the gas-phase dissociative electron attachment e⁻ + IrMe(CO)3 → IrMe(CO)2⁻ + CO
functional: PBE0-D3(BJ)//ωB97X-D3(BJ)
remark: not checked against measurements
thermodynamic energy threshold E$_{thr}$ at 0 K: 0.31 eV

Al$_2$O$_3$/Al$_{0.25}$Ga$_{0.75}$N(0001) interface, N atom (bonded to 3 Ga at 1.87 to 1.98 Å and 1 Al at 1.94 Å; 3.2 Å from the defect's centre; 6.1 Å into the Al0.25Ga0.75N from the interface at the N face (000-1) of Al0.25Ga0.75N) at an N vacancy (charge +3; 6.1 Å into the Al0.25Ga0.75N from the interface at the N face (000-1) of Al0.25Ga0.75N) in a stack
functional: HSE06 ΔSCF
remark: atoms' shifts narrowly missed their lab check; one small model of the interface; the glass has partly ordered
N 1s binding energy minus its average over interior sites of the Al$_{0.25}$Ga$_{0.75}$N without the defect: 1.39 eV

the gas-phase dissociative ionization e⁻ + IrBr(CO) → IrBr⁺ + CO + 2 e⁻
functional: B2GP-PLYP-D3(BJ)//ωB97X-D3(BJ)
remark: not checked against measurements
thermodynamic energy threshold E$_{thr}$ at 0 K: 11.51 eV

[VO(H$_2$O)$_5$]²⁺ + Cl⁻ = [VOCl(H$_2$O)$_4$]⁺ + H$_2$O in aqueous solution
functional: r2SCAN-D4/SMD//B3LYP-D4 with 12 explicit outer waters
remark: the same calculation in ωB97M-V/SMD missed its lab check; the method's mean absolute error on like measurements is 1.9 log units; a structure keeps a stray imaginary mode
decadic logarithm of the complexation constant at 25 °C: -0.8

clean copper (111) surface, ordered monolayer of the alkyne C14H26 (R-C≡CH → RCC* + ½ H2, R = dodecyl), 4.55 × 10¹⁴ molecules/cm², 1 per cell
functional: rev-vdW-DF2
remark: this kind of calculation missed its lab check; such changes were mostly too negative
work-function modification Δϕ due to the coating: -2.02 eV

TaC [Fm$\bar{3}$m], Mn$_{i}$ center
functional: PBEsol on r2SCAN geometries
remark: not checked against measurements
Mn defect formation energy (reference: elemental bulk Mn): 5.93 eV

clean NiAl (110) facet, tetrakis(dimethylamido)hafnium adsorbed, A = 0.92 nm² per cell
functional: r2SCAN+rVV10
remark: crowded by its periodic images
change in surface dipole moment per simulation cell upon adsorption (positive when its positive end faces outward): 0.73 e Å
ΔΦ: -1.44 eV
zero-point energy (ZPE) contribution to the adsorption energy: 0.15 eV
harmonic-limit adsorption entropy at 250 °C, 1 bar: -299 J/(mol K)

oxygen vacancy in amorphous indium–gallium–zinc oxide (In:Ga:Zn atomic ratio 2:1:1), simulation cell of 171 atoms, sample ID 2
functional: HISS
remark: a learned potential made the glass; not checked against measurements; corrected for the glass's own relaxation
CTL (+2/0) depth from the CBM, most stable site at each charge: -0.03 eV